{"compound": "gaseous W(CO)4(NMe3)", "system": "name: tetracarbonyl(trimethylamine)tungsten", "method": "ωB97X-D3(BJ)", "shortest W-C distance (center to ligand) [Å]": 1.933, "longest W-C distance (center to ligand) [Å]": 2.040, "W-N distance [Å]": 2.301, "smallest C-W-C angle [degrees]": 86, "largest C-W-C angle [degrees]": 170, "smallest C-W-N angle [degrees]": 95}
{"compound": "WC", "space_group": "P-6m2", "system": "WC-type structure, under a constant hydrostatic pressure of 8 GPa, in tension along [0001], other stresses relaxed, stress and strain counted from the hydrostatic state", "method": "r2SCAN", "remark": "past the first instability in r2SCAN", "shortest W-C distance (among the unstrained crystal's neighbours, at the highest stress) [Å]": 2.41, "longest W-C distance (among the unstrained crystal's neighbours, at the highest stress) [Å]": 2.41}